Computed values

| compound | case | method | remark | desorption energy of the gaseous byproduct [eV] |
|---|---|---|---|---|
| hydroxylated α-cristobalite SiO₂(101) (single silanols, 4.9 OH/nm²) | reaction O-AlMe2* + H2 → O-AlHMe* + CH4 (co-reactant's ligand exchange; following O-H* + AlMe3 → O-AlMe2* + CH4; the grafted Al is bonded to one O and one OH of the surface), slab area 1.63 nm² per cell | r²SCAN+rVV10 | not checked against measurements; includes a rearrangement after desorption | -0.50 |
| (0001) surface of β-Si₃N₄ covered with NH₂ (6.0 nm⁻²) and NH (6.0 nm⁻²) | reaction N-H* + AlH3(NEtMe2) → N-AlH2(NEtMe2)* + H2 (first ligand exchange), slab area 1.50 nm² per cell | HSE06-D3(BJ)//r²SCAN+rVV10 with a CCSD(T) cluster correction | not checked against measurements; includes a rearrangement after desorption | -0.25 |